Simulation summary

## hexagonal Nb2GaB (niobium gallium boride) (P6_3/mmc, hexagonal)
DFT (PBEsol) results
calculated band-gap energy: 0.00 eV

## tetragonal Y2FeCo3Si4 (yttrium iron cobalt silicide) (P-4m2, tetragonal), Rh(Co) (site 2 of 3), 1 out of 12
hybrid DFT (HSE06) results
substitution energy: -1.57 eV

## trigonal SnSi3C2Ge2 (P3m1, trigonal), V(C)^0 (site 1 of 4), 48-atom simulation cell
rMS-RPBEl results
density of states within about 0.4 eV of the Fermi energy: 0.174 states/eV per atom

## cubic Pd-In compound PdIn (Pm-3m, cubic), Mn(Pd), 1 out of 16
DFT (LDA) results
remark: doubtful: it includes the strain energy of another functional's geometry
substitution energy: 2.11 eV

## La3BiS2 (P-3m1)
vdW-DF-C09 results
remark: doubtful: it includes the strain energy of another functional's geometry
formation enthalpy: -1.89 eV per atom

## Sc4Pd2CuIn (R-3m), neutral In-on-Pd antisite, 32-atom cell
DFT (r2SCAN) results
density of states within about 0.4 eV of the Fermi energy: 0.650 states/eV per atom

## tetragonal Ti-Ta-W compound TiTaW6 (P4/mmm, tetragonal), Bi(Ta), 1 out of 4
hybrid DFT (HSE06) results
density of states within about 0.4 eV of the Fermi energy: 0.476 states/eV per atom

## CaTiF6 (R-3), V substituting for Ti, 1 in 4
DFT (PBEsol) results
largest atomic spin magnetic moment: 0.949 μB

## monoclinic Sc2BiSbSe6 (Cm, monoclinic)
rVV10 results
bulk modulus B0: 38 GPa

## chalcopyrite zinc germanium diarsenide, Nb(Ge), 1 out of 10
DFT (r2SCAN) results
substitution energy: 0.71 eV

## BaOsCoO6 (P312), (11-20) surface, 10.2 Å film
DFT (r2SCAN) results
ionization potential (IP): 5.85 eV

## trigonal Ba5Co5O14 (barium cobalt oxide) (P-3m1, trigonal)
mBEEF results
largest atomic spin magnetic moment: 2.947 μB

## orthorhombic LaLu2TaO7 (lanthanum lutetium tantalum oxide) (Cmcm, orthorhombic), Ti(Ta), 1 out of 4
DFT (r2SCAN) results
substitution energy: 2.26 eV

## hexagonal Mg-Ru-Pd-Sn compound Mg3RuPd2Sn3 (P-62m, hexagonal)
DFT (PBEsol) results
cell volume per atom: 18.3 Å³ per atom

## Fe7GaAl4 (P-3m1)
DFT (PBEsol) results
transverse elastic wave velocity in the polycrystal: 3.361 km s⁻¹
Debye temperature (elastic): 488.9 K

## La3PAs2 (Immm), (001) surface, 12.9 Å film
DFT (r2SCAN) results
remark: doubtful: the gap is so narrow that the bands may be crossed or inverted
calculated band-gap energy: 0.05 eV

## monoclinic Fe-Ir-Al-Sn compound Fe12Ir2AlSn (P2/m, monoclinic)
hybrid DFT (HSE06) results
formation enthalpy: -0.16 eV per atom

## tetragonal Zr-Pd-Ga compound Zr2PdGa (P4/mmm, tetragonal)
r2SCAN+SOC results
density of states within about 0.2 eV of the Fermi energy: 0.670 states/eV per atom

## orthorhombic MgPb2SSe2 (Imm2, orthorhombic), (010) surface, 8.8 Å thick film
PET-OMat-S (machine-learned potential) results
surface energy γ: 0.20 J m⁻²

## monoclinic Ca-La-Cu-Ga compound Ca2LaCu4Ga2 (C2/m, monoclinic), (110) surface, 7.8 Å thick film
hybrid DFT (HSE06) results
density of states within about 0.2 eV of the Fermi energy: 0.480 states/eV per atom

## Li6CuB4O10 (P1), neutral Cu-on-B antisite (site 2 of 4), 42-atom cell
BEEF-vdW results
cell spin magnetic moment: 2 μB
largest atomic spin magnetic moment: 0.599 μB

## Ca4LaSe5 (I4/mmm), (100) surface, 8.3 Å film
DFT (PBEsol) results
surface energy γ: 0.88 J m⁻²

## orthorhombic Nb-Co compound NbCo (Pnma, orthorhombic)
DFT (r2SCAN) results
unit-cell parameter a: 5.651 Å
unit-cell parameter b: 3.980 Å
lattice parameter c: 5.024 Å
theoretical density: 8.925 g/cm^3
nearest-neighbor distance averaged over all atoms: 2.516 Å
mean nearest-neighbour (NN) distance of cobalt for a coordination number of 11: 2.651 Å

## orthorhombic Mg2HgS3 (magnesium mercury sulfide) (Fdd2, orthorhombic), (010) surface, 6.1 Å thick film
hybrid DFT (HSE06) results
ionization potential (IP): 6.68 eV